Computed values

| Compound | System | Functional | Remark | E_HOMO − E_vac of the slab (after the step, any gaseous product desorbed) [eV] | Vacuum-referenced energy of the slab's lowest unoccupied state after reaction and desorption of any volatile product [eV] | Change in perpendicular dipole moment per cell from the starting surface to the end of the step (positive towards the vacuum, any evolved gas removed) [e Å] |
|---|---|---|---|---|---|---|
| amorphous Si3N4 with 4.3 F and 4.3 NH per nm² | etch step (*N)SiF3 + H(g) → *NH + SiF3(g) (H• breaking the last Si-N back bond, from the N side; once the site has reacted with 2 HF), at a site with one Si that starts bonded to F at 1.57, F at 1.58, F at 1.58 and N at 1.67 Å, whose 1.67 Å bond breaks, 1.16 nm² cell | r²SCAN+rVV10 | its edge-sharing tetrahedra may be unusually reactive; one patch of a glass that a learned potential made; one site of one small amorphous model; the surface is metastable, as it has a lower form | -5.72 | -1.52 | 0.30 |